First-principles data

We ran DFT-r2SCAN on CuO6Sc3 (space group #162) and found that its density is 4.03 g/cm³, its energy above competing phases is 173 meV/atom and its cohesive energy is 6.18 eV/atom. When CPt3 (space group #12) (spin-restricted) is calculated with DFT-r2SCAN, the formation energy is 0.06 eV per atom.